formula  symmetry  functional  remark  result
orthorhombic SrNdGaO₄  Pna2₁  DFT-HSE06  4f levels left out  calculated band gap Eg 5.44 eV
triclinic Ba₃CaMgSi₂N₆  P1̄  an estimate of Ce³⁺'s light (r2SCAN+U ΔSCF and a learned potential's force constants)  -  estimated Stokes shift of the Ce³⁺ emission 0.58 eV; estimated spectral width of each of the two luminescence bands of trivalent cerium at 300 K 317 meV